When the zirconium molybdenum nitride Zr5MoN6 [P-6m2, no. 187] is calculated with SevenNet-l3i5 (machine-learned potential), the shear modulus (VRH average) is 114.8 GPa, the polycrystalline Young's modulus (Hill) is 301.8 GPa, the elastic stiffness coefficient c11 is 417.4 GPa, the elastic stiffness coefficient c12 is 196.8 GPa, the elastic stiffness coefficient c13 is 189.4 GPa and the elastic stiffness coefficient c33 is 463.8 GPa. We ran PBEsol on InCu2Sn4 [R-3m] (-1% biaxial strain in the (11-20) plane) and found that its electronic DOS in a window of about ±0.2 eV centered on the Fermi energy is 0.376 states/eV per atom, its E(ε) − E(0) is 1.094 meV/atom and its average in-plane stress (σ_xx + σ_yy)/2 (tensile > 0) is -0.804 GPa. We ran r²SCAN on Ba4Mg2CuAuSn4 [Imm2] and found that its E_form is -0.60 eV per atom. When the yttrium scandium aluminum nitride Y2Sc2AlN5 [R-3m, no. 166] is calculated with HSE06, the theoretical band gap E_g is 1.16 eV. We ran HSE06 on MnNiO2 [Cmmm] (at 12 GPa) (remark: doubtful) and found that its theoretical band gap E_g is 1.20 eV. When K2RbOBr [P4/mmm] is calculated with DD-RSH-CAM, the theoretical band gap E_g is 3.46 eV. We ran r²SCAN+rVV10 on the cesium rubidium zinc hydride Cs2RbZn3H9 [R-3m, no. 166] and found that its E_form is -0.11 eV per atom. We ran r²SCAN on the magnesium mercury zinc telluride Mg2HgZnTe4 [P-4m2, no. 115] and found that its E_form is -0.70 eV per atom. When CoSnCl5F [P1] is calculated with HSE06 (remark: doubtful: it includes the strain energy of another functional's geometry), the CoSnF6–CoSnCl6 mixing energy (R-3 endmembers as reference) is 35.68 meV/atom. When the cesium rubidium lead bromide CsRb3Pb4Br12 [Pm, no. 6] is calculated with r²SCAN-L (remark: doubtful: it includes the strain energy of another functional's geometry), the CsPbBr3–RbPbBr3 mixing energy (Pnma endmembers as reference) is 0.218 meV/atom. We ran rSCAN on intermetallic ZrCuSn [P6_3mc, no. 186] and found that its volume per atom is 18.8 Å³ per atom. We ran optB86b-vdW on the niobium vanadium cobalt antimonide NbVCo2Sb2 [P-4m2, no. 115] and found that its volume per atom is 17.1 Å³ per atom.